Within vdW-DF, substitutional tellurium on the sulfur site (site 2 of 3) in Al2 Ga6 S3 Se5 (P3m1) (1 of 9 replaced) is found to have a calculated widest gap near the Fermi level of 1.245 eV and a calculated gap between filled and empty levels of 1.245 eV.
Within r2SCAN, a (10$\bar{1}$0) slab of Cd1 Pb2 Se3 (P$\bar{3}$m1) (10.9 Å thick film) is found to have a calculated band gap of 1.07 eV.